r²SCAN gives the (010) surface of BaPt2AsSb (P21/m) (4.6 Å film) a vacuum work function of 3.31 eV.
WC predicts that the (100) surface of CaRh2Al2 (P4/mbm, No. 127) (7.4 Å thick film) has a vacuum work function of 4.12 eV.
r²SCAN gives the (0001) surface of Pd3AuSn2Sb6 (R-3, No. 148) (7.5 Å thick film) (remark: doubtful: the k-mesh, or the interpolation on it, may be too coarse) a vacuum work function of 4.61 eV.
r²SCAN predicts that the (11-20) surface of Fe2Si (P-3m1) (7.8 Å film) (remark: doubtful) has a vacuum work function of 4.71 eV.
vdW-DF3-opt2 gives the (11-20) surface of Nb2W3Mo4 (P-3m1) (8.9 Å film) a vacuum work function of 4.79 eV.
LDA gives the (010) surface of Ca2AgCu2 (C2/c, No. 15) (5.6 Å thick film) a vacuum work function of 3.25 eV.
HSE predicts that the (001) surface of Ca2LaCu4Ga2 (C2/m, No. 12) (16.1 Å thick film) has a vacuum work function of 2.67 eV.
r²SCAN predicts that the (10-10) surface of BaAu5 (P6/mmm, No. 191) (12.0 Å thick film) has a vacuum work function of 4.70 eV.